First-principles data

Rh(100) + 3.5 N/nm² (adsorbed on the bare surface), 1.15 nm² cell / r2SCAN+rVV10 (remark: from a provisional projection; its electronic state is in doubt) / mean N-Rh ICOHP for added nitrogen bonded to 4 Rh -3.65 eV / average covalent bond order ICOBI between N and Rh for newly added N bonded to 4 Rh 0.55